First-principles data

TASK on r2SCAN+rVV10 geometries gives Re_Hf-doped HfS2 (P-3m1) at 4.17% site fraction, 6.2×10²⁰ Re/cm³ (bulk layered host at its undoped r2SCAN+rVV10 lattice constants, regularly spaced neutral dopants, without spin-orbit effects) (remark: not checked against measurements) an average energy of the spin-minority Re d-derived level within the conduction band, referenced to the valence-band maximum of 1.97 eV, a lowest energy of the minority-spin Re d-like level lying in the conduction band, measured from the valence-band maximum of 1.78 eV, a highest energy of the minority-spin Re d-like states in the conduction band above the top of the valence band of 2.04 eV, a minority-spin Re d-level occupancy in the CB of 0.0 % and a localisation on Re of the minority-spin Re d level resonant in the conduction band of 46 %.